Calculated properties

Q: What does r2SCAN give for a neutral vacant O site (VO) (site 2 of 4) in mullite-type Bi2Al4O9 (30-atom cell)?
A: The calculated width of the largest electronic gap close to EF is 1.781 eV and the calculated energy gap between occupied and unoccupied states is 1.271 eV.

Task: estimate the r2SCAN result for the (11-20) surface of Ga4AlAs5 in Cm (8.1 Å film).
Answer: surface energy σ 0.7 J/m2

Q: What does PBE give for a neutral Zn-on-Mg antisite (ZnMg) in ordered Mg0.25Zn0.75O in Pmm2, orthorhombic (32-atom cell, from the pure elements)?
A: The defect formation energy is 2.4 eV.

Task: estimate the PBE result for NbZr2TiSi4 in Pm, monoclinic.
Answer: formation energy per atom -0.8 eV/atom

Task: estimate the PBE result for a N dopant on an O site (NO) (site 2 of 2) in ordered Hf0.5Ti0.5SiO4 in I-4m2, tetragonal (1 in 24).
Answer: a-axis length 6.518 Å, c-axis lattice parameter 5.988 Å, mean distance between the dopant and the closest atom 1.734 Å and lattice volume change on a per-atom basis 0.564 %

Task: estimate the r2SCAN+rVV10 result for TiWNi2 in P4/mmm.
Answer: D(E) averaged from about 0.2 eV below to about 0.2 eV above EF 0.731 states/eV per atom, average vF 3.390 10⁵ m/s, spin polarisation of the electronic states near the Fermi level 12.78 % and maximum site-projected spin moment 0.540 μ_B

Q: What does PBEsol give for a (1 1 0)-oriented surface of MgNi2Ga in Fm-3m, cubic (8.3 Å film)?
A: The surface energy σ is 1.3 J/m2.

Task: estimate the PBEsol+D3(BJ) result for the (110) surface of zinc-blende AlP in F-43m (11.6 Å film).
Answer: ionization potential 5.9 eV